Computed values

Crystal  Space group  Case  Method  Result  measured
rutile TiO2  P42/mnm  -1% uniaxial strain along [001]  DFT-PBE  lowest optical phonon at the zone centre (negative if imaginary) -58.86 cm⁻¹; mean electronic relative permittivity 7.851; long-wavelength refractive index (mean over directions) 2.802  unstrained TiO2 (rutile, P42/mnm): electronic permittivity = 7, refractive index = 2.616 (at 589 nm, lower of two principal indices)
Ge  I4/mmm, no. 139  -  DFT-PBEsol  lowest optical phonon at the zone centre (negative if imaginary) 68.15 cm⁻¹  -
Al2GaInN4  P-42m, no. 111  +6.75% shear strain between [110] and [001]  r2SCAN+D3(BJ)  lowest optical phonon at the zone centre (negative if imaginary) 159.6 cm⁻¹; mean electronic relative permittivity 5.229; long-wavelength refractive index (mean over directions) 2.287  -
AgInO  P4/mmm, no. 123  -  SevenNet-l3i5 (machine-learned potential)  lowest optical phonon at the zone centre (negative if imaginary) -175.7 cm⁻¹  -
breithauptite (NiSb)  -  -  DFT (LDA)  lowest optical phonon at the zone centre (negative if imaginary) 137.5 cm⁻¹  -
Ta2Co  Fm-3m, no. 225  on the lattice of CoCu2  DFT-PBEsol  lowest optical phonon at the zone centre (negative if imaginary) 231.3 cm⁻¹  -
AuSb4  C2/c, no. 15  -  PET-OMAD-S (machine-learned potential)  lowest optical phonon at the zone centre (negative if imaginary) 24.90 cm⁻¹  -
BiSbSeTe2  -  atomically thin sheet, +4% biaxial strain in its plane  PET-MAD-S 1.6 (machine-learned potential)  lowest optical phonon at the zone centre (negative if imaginary) 35.72 cm⁻¹  -